DFT results

NaCu3Se2 in P-3m1 by DFT-PBEsol (remark: doubtful) -> mean electronic relative permittivity 7.990, long-wavelength refractive index (mean over directions) 2.827
intermetallic HfCu3 in #221 by SevenNet-0 (machine-learned potential) -> volume 14.6 Å³ per atom
ordered Pt4Sn0.5Ge0.5 in #12 by rVV10 -> density of states within about 0.2 eV of the Fermi level 0.528 states/eV per atom
intermetallic SrRhSn in #129, +2% uniaxial strain along [110] by MACE-MPA-0 (machine-learned potential) (remark: without LO-TO splitting) -> top optical phonon 162 cm⁻¹
L12 Fe3Ga, -2% biaxial strain in the (001) plane by vdW-DF2 -> net moment 1.73 μB per atom
ordered InP0.2As0.6Sb0.2 in #160 by DFT-PBEsol -> shear modulus (Hill average) 24.52 GPa, Young's modulus (Hill average) 63.87 GPa, elastic constant C11 90.62 GPa, elastic constant C12 38.62 GPa, elastic constant C13 31.74 GPa, elastic constant C33 99.67 GPa
RbKLiTiOF5 in #44 by DFT-r2SCAN -> lowest optical phonon at the zone centre (negative if imaginary) 104.3 cm⁻¹
HgMg4SSe4 in R3m by DFT-r2SCAN -> volume 26.2 Å³ per atom